DFT results

[optB86b-vdW] R-type WS2 homobilayer midway between the AbA BcB and AbA CaC registries, out-of-plane pressure of 8 GPa, stacking labeled bottom to top, anions in uppercase (remark: not checked against measurements; sensitive to the choice of valence shells): relative stacking enthalpy (AbA BcB set to zero) = 58.22 meV per unit cell, van der Waals gap (distance between facing atomic planes) = 2.660 Å